HSE06 on r2SCAN geometries gives a Zn atom (neighbours O at 1.85, 1.90 and 2.06 Å; nearest metal Ga at 2.97 Å; 6.06 Å from the defect) at an O vacancy (charge +1; the missing O was bonded to 2 In and 1 Ga; nearest metals In at 2.4 Å, In at 2.5 Å, Ga at 3.1 Å, Ga at 3.1 Å and In at 3.5 Å) in amorphous InGaZnO4 of low density (5.24 g/cm³) (remark: not checked against measurements; a learned potential made the glass; the isotropic part lacks core polarization; this form is never the stable one in HSE06) an isotropic ⁶⁷Zn hyperfine coupling constant of 83.2 MHz, a smallest-magnitude principal value of the ⁶⁷Zn hyperfine tensor of 74.6 MHz, an intermediate-magnitude ⁶⁷Zn A-tensor principal component of 79.0 MHz and a ⁶⁷Zn HFC tensor principal value of greatest magnitude of 95.8 MHz. r²SCAN predicts that a Zn atom (neighbours O at 1.90, 1.91, 1.96 and 2.03 Å; nearest metal Zn at 2.81 Å; 4.6 Å from the defect) at an O vacancy (charge +1; the missing O was bonded to 2 Ga and 1 Zn; nearest metals Ga at 1.8 Å, Ga at 2.0 Å, Zn at 2.6 Å, Zn at 3.0 Å and Zn at 3.4 Å) in amorphous Ga-Zn-O with Ga:Zn = 1:5 (remark: not checked against measurements; a learned potential made the glass; the isotropic part lacks core polarization; this form is never the stable one in HSE06) has an isotropic ⁶⁷Zn hyperfine coupling constant of 15.6 MHz, a smallest-magnitude principal value of the ⁶⁷Zn hyperfine tensor of 13.3 MHz, an intermediate-magnitude ⁶⁷Zn A-tensor principal component of 14.5 MHz and a ⁶⁷Zn HFC tensor principal value of greatest magnitude of 19.0 MHz. HSE06 on r2SCAN geometries predicts that a Zn atom (neighbours O at 1.92, 1.94 and 1.97 Å; nearest metal Ga at 3.10 Å; 4.38 Å from the defect) at an O vacancy (charge +1; the missing O was bonded to 3 Ga and 1 Zn; nearest metals Ga at 1.6 Å, Zn at 2.2 Å, Ga at 2.5 Å, Ga at 2.5 Å and Ga at 3.2 Å) in amorphous Ga-Zn-O with Ga:Zn = 5:1 (remark: not checked against measurements; a learned potential made the glass; the isotropic part lacks core polarization; this form is never the stable one in HSE06) has an isotropic ⁶⁷Zn hyperfine coupling constant of 33.5 MHz, a smallest-magnitude principal value of the ⁶⁷Zn hyperfine tensor of 32.3 MHz, an intermediate-magnitude ⁶⁷Zn A-tensor principal component of 32.8 MHz and a ⁶⁷Zn HFC tensor principal value of greatest magnitude of 35.4 MHz. r²SCAN gives a Zn atom (neighbours O at 1.89, 1.91 and 2.01 Å; nearest metal Zn at 2.76 Å; 2.25 Å from the defect) at an O vacancy (charge +1; the missing O was bonded to 1 Ga and 3 Zn; nearest metals Ga at 1.6 Å, Zn at 2.3 Å, Zn at 2.4 Å, Zn at 2.5 Å and Ga at 3.5 Å) in amorphous Ga-Zn-O with Ga:Zn = 1:2 (remark: not checked against measurements; a learned potential made the glass; the isotropic part lacks core polarization; this form is never the stable one in HSE06) an isotropic ⁶⁷Zn hyperfine coupling constant of 91.0 MHz, a smallest-magnitude principal value of the ⁶⁷Zn hyperfine tensor of 81.0 MHz, an intermediate-magnitude ⁶⁷Zn A-tensor principal component of 85.0 MHz and a ⁶⁷Zn HFC tensor principal value of greatest magnitude of 106 MHz. r²SCAN predicts that a Zn atom (neighbours O at 1.88, 1.92, 2.00 and 2.00 Å; nearest metal Ga at 2.81 Å; 4.59 Å from the defect) at an O vacancy (charge +1; the missing O was bonded to 2 Ga and 1 Zn; nearest metals Ga at 1.6 Å, Ga at 1.8 Å, Zn at 2.5 Å, Ga at 3.4 Å and Zn at 3.5 Å) in amorphous In-Ga-Zn oxide (In:Ga:Zn = 1:3:6) (remark: not checked against measurements; a learned potential made the glass; the isotropic part lacks core polarization; this form is never the stable one in HSE06) has an isotropic ⁶⁷Zn hyperfine coupling constant of 5.6 MHz, a smallest-magnitude principal value of the ⁶⁷Zn hyperfine tensor of 4.6 MHz, an intermediate-magnitude ⁶⁷Zn A-tensor principal component of 4.9 MHz and a ⁶⁷Zn HFC tensor principal value of greatest magnitude of 7.2 MHz. r²SCAN gives a Zn atom (neighbours O at 1.90, 1.92 and 1.94 Å; nearest metal Zn at 2.91 Å; 2.16 Å from the defect) at an O vacancy (charge +1; the missing O was bonded to 1 In, 1 Ga and 1 Zn; nearest metals In at 1.9 Å, Zn at 2.2 Å, Ga at 2.8 Å, Zn at 3.1 Å and Zn at 3.3 Å) in In-Ga-Zn oxide (amorphous, 1:1:4 metal atomic ratio) (remark: not checked against measurements; a learned potential made the glass; it may ionize in a larger cell; the isotropic part lacks core polarization; this form is never the stable one in HSE06) an isotropic ⁶⁷Zn hyperfine coupling constant of 32.0 MHz, a smallest-magnitude principal value of the ⁶⁷Zn hyperfine tensor of 29.9 MHz, an intermediate-magnitude ⁶⁷Zn A-tensor principal component of 31.2 MHz and a ⁶⁷Zn HFC tensor principal value of greatest magnitude of 34.9 MHz. r²SCAN predicts that a Zn atom (neighbours O at 1.90, 2.01, 2.02 and 2.05 Å; H at 1.71 Å; nearest metal Zn at 2.88 Å; 1.71 Å from the defect) at an O vacancy holding two H (charge +1; as two H on metals; the missing O was bonded to 2 In and 1 Ga; nearest metals Ga at 1.7 Å, In at 2.1 Å, Zn at 3.1 Å, In at 3.3 Å and Zn at 3.3 Å) in amorphous In-Ga-Zn oxide (In:Ga:Zn = 5:1:6) (remark: a learned potential made the glass; the structure isn't a minimum in HSE06; the isotropic part lacks core polarization; this form is never the stable one in HSE06) has an isotropic ⁶⁷Zn hyperfine coupling constant of -66.7 MHz, a smallest-magnitude principal value of the ⁶⁷Zn hyperfine tensor of -44.5 MHz, an intermediate-magnitude ⁶⁷Zn A-tensor principal component of -67.2 MHz and a ⁶⁷Zn HFC tensor principal value of greatest magnitude of -88.3 MHz. r²SCAN predicts that the metal with the most spin at interstitial H (charge 0; with a neutral H atom or a hole on O) in In-Ga-Zn oxide (amorphous, 1:1:2 metal atomic ratio) (remark: a learned potential made the glass; the isotropic part lacks core polarization; such forms are almost never the stable ones; some sites aren't minima in HSE06; most sites ionize in HSE06) has an isotropic ⁶⁷Zn hyperfine coupling (mean over 10 sites where that is Zn) of -37.0 MHz, an isotropic ⁶⁷Zn hyperfine coupling (lowest of 10 sites where that is Zn) of -61.0 MHz, an isotropic ⁶⁷Zn hyperfine coupling (highest of 10 sites where that is Zn) of -1.0 MHz, a scatter (1σ) of the isotropic ⁶⁷Zn hyperfine coupling (over 10 sites where that is Zn) of 20 MHz, an isotropic ⁶⁷Zn hyperfine coupling (mean over the 3 sites where it's bonded to 3 O and 1 H) of -31.0 MHz and an isotropic ⁶⁷Zn hyperfine coupling (mean over the 5 sites where it's bonded to 4 O and 1 H) of -48.0 MHz. r²SCAN predicts that a Zn atom (neighbours O at 1.94, 1.94 and 1.99 Å; nearest metal Zn at 2.63 Å; 1.73 Å from the defect) at an O vacancy (charge +1; the missing O was bonded to 3 Zn; nearest metals Zn at 1.7 Å, Zn at 1.8 Å, Zn at 2.1 Å, Zn at 2.9 Å and Zn at 3.2 Å) in amorphous In-Zn oxide (In:Zn = 1:2) (remark: not checked against measurements; a learned potential made the glass; it may ionize in a larger cell; the isotropic part lacks core polarization; this form is never the stable one in HSE06) has an isotropic ⁶⁷Zn hyperfine coupling constant of 230 MHz, a smallest-magnitude principal value of the ⁶⁷Zn hyperfine tensor of 219 MHz, an intermediate-magnitude ⁶⁷Zn A-tensor principal component of 221 MHz and a ⁶⁷Zn HFC tensor principal value of greatest magnitude of 250 MHz. LAK on r2SCAN geometries predicts that a Zn atom (neighbours O at 1.90, 1.98 and 1.99 Å; nearest metal Zn at 2.91 Å; 1.93 Å from the defect) with the most spin in its sphere at an O vacancy (charge +1; the missing O was bonded to 1 Ga and 2 Zn; nearest metals Ga at 1.6 Å, Zn at 1.9 Å, Zn at 1.9 Å, Zn at 3.4 Å and Zn at 3.5 Å) in amorphous Ga-Zn-O with Ga:Zn = 1:1 (remark: not checked against measurements; a learned potential made the glass; the isotropic part lacks core polarization; this form is never the stable one in HSE06) has an isotropic ⁶⁷Zn hyperfine coupling constant of 237 MHz, a smallest-magnitude principal value of the ⁶⁷Zn hyperfine tensor of 226 MHz, an intermediate-magnitude ⁶⁷Zn A-tensor principal component of 230 MHz and a ⁶⁷Zn HFC tensor principal value of greatest magnitude of 257 MHz. r²SCAN gives a Zn atom (neighbours O at 1.88, 1.91 and 2.20 Å; nearest metal Ga at 2.74 Å; 4.56 Å from the defect) at an O vacancy holding one H (charge 0; as H on metal; the missing O was bonded to 3 Ga; nearest metals Ga at 1.9 Å, Ga at 1.9 Å, Ga at 2.5 Å, Ga at 3.3 Å and Ga at 3.3 Å) in In-Ga-Zn oxide (amorphous, 1:3:2 metal atomic ratio) (remark: not checked against measurements; a learned potential made the glass; the isotropic part lacks core polarization; this form is never the stable one in HSE06) an isotropic ⁶⁷Zn hyperfine coupling constant of 169 MHz, a smallest-magnitude principal value of the ⁶⁷Zn hyperfine tensor of 158 MHz, an intermediate-magnitude ⁶⁷Zn A-tensor principal component of 164 MHz and a ⁶⁷Zn HFC tensor principal value of greatest magnitude of 186 MHz. r²SCAN predicts that a Zn atom (neighbours O at 1.88, 1.93 and 1.95 Å; H at 1.74 Å; nearest metal Zn at 2.92 Å; 1.74 Å from the defect) at interstitial H (charge 0; as H on metal; nearest metals Zn at 1.7 Å, Zn at 1.7 Å, Zn at 2.4 Å, Zn at 2.5 Å and Zn at 2.9 Å) in amorphous In-Zn-O with In:Zn = 1:5 (remark: a learned potential made the glass; the structure isn't a minimum in HSE06; the isotropic part lacks core polarization; this form is never the stable one in HSE06) has an isotropic ⁶⁷Zn hyperfine coupling constant of -36.1 MHz, a smallest-magnitude principal value of the ⁶⁷Zn hyperfine tensor of -20.1 MHz, an intermediate-magnitude ⁶⁷Zn A-tensor principal component of -40.7 MHz and a ⁶⁷Zn HFC tensor principal value of greatest magnitude of -47.6 MHz. r²SCAN gives a Zn atom (neighbours O at 1.89, 1.99, 2.06 and 2.09 Å; nearest metal In at 2.99 Å; 3.25 Å from the defect) at an O vacancy holding two H (charge +1; as two H on metals; the missing O was bonded to 2 In and 2 Zn; nearest metals Zn at 1.8 Å, Zn at 2.4 Å, In at 2.5 Å, In at 2.6 Å and Zn at 2.7 Å) in amorphous In-Zn-O with In:Zn = 1:3 (remark: a learned potential made the glass; the structure isn't a minimum in HSE06; the isotropic part lacks core polarization; this form is never the stable one in HSE06) an isotropic ⁶⁷Zn hyperfine coupling constant of -6.2 MHz, a smallest-magnitude principal value of the ⁶⁷Zn hyperfine tensor of -5.4 MHz, an intermediate-magnitude ⁶⁷Zn A-tensor principal component of -6.1 MHz and a ⁶⁷Zn HFC tensor principal value of greatest magnitude of -7.1 MHz. HSE06 on r2SCAN geometries gives a Zn atom (neighbours O at 1.90, 1.98 and 2.00 Å; nearest metal Zn at 2.80 Å; 1.91 Å from the defect) at an O vacancy (charge +1; the missing O was bonded to 1 In and 2 Zn; nearest metals Zn at 1.7 Å, Zn at 1.9 Å, In at 2.4 Å, In at 3.4 Å and Zn at 3.6 Å) in amorphous In-Zn oxide (In:Zn = 1:1) (remark: not checked against measurements; a learned potential made the glass; it may ionize in a larger cell; the isotropic part lacks core polarization; this form is never the stable one in HSE06) an isotropic ⁶⁷Zn hyperfine coupling constant of 180 MHz, a smallest-magnitude principal value of the ⁶⁷Zn hyperfine tensor of 170 MHz, an intermediate-magnitude ⁶⁷Zn A-tensor principal component of 173 MHz and a ⁶⁷Zn HFC tensor principal value of greatest magnitude of 198 MHz. LAK on r2SCAN geometries gives a Zn atom (neighbours O at 2.07, 2.07, 2.09, 2.11 and 2.22 Å; nearest metal Zn at 2.95 Å; 4.59 Å from the defect) at an O vacancy (charge +1; the missing O was bonded to 3 Ga; nearest metals Ga at 1.9 Å, Ga at 2.1 Å, Ga at 2.4 Å, Ga at 2.8 Å and Zn at 3.1 Å) in amorphous Ga-Zn-O with Ga:Zn = 2:1 (remark: not checked against measurements; a learned potential made the glass; the isotropic part lacks core polarization; this form is never the stable one in HSE06) an isotropic ⁶⁷Zn hyperfine coupling constant of 14.8 MHz, a smallest-magnitude principal value of the ⁶⁷Zn hyperfine tensor of 14.1 MHz, an intermediate-magnitude ⁶⁷Zn A-tensor principal component of 14.3 MHz and a ⁶⁷Zn HFC tensor principal value of greatest magnitude of 16.1 MHz.